Simulation summary

CrO2, (100) surface slab, approx. thickness 9 Å, Se instead of the outermost O / PBEsol / mean distance to the closest neighbouring atom: 1.920 Å / thickness between the outermost atoms: 9.989 Å / nearest-neighbour distance from a substitution site to the rest of the slab: 2.411 Å
Ti3NbCN3 (R3m), neutral Ti vacancy (site 3 of 3), 32-atom cell / PBEsol / avg. 1NN radial relaxation around the defect (+ outward, − inward): 0.079 Å / maximum host-atom displacement: 0.107 Å
ScInN2 (Pmm2), C substituting for N (site 5 of 6), 8.33% C / r²SCAN (remark: doubtful: the moment doesn't fit the electron count, so bands are partly filled on this k-mesh) / M_tot per cell: 0.748 Bohr magnetons / maximum local spin moment: 0.210 Bohr magnetons
Al4BiNi8Sb3 (Cm, #8) / r²SCAN / density of states within about 0.4 eV of the Fermi energy: 0.365 states/eV per atom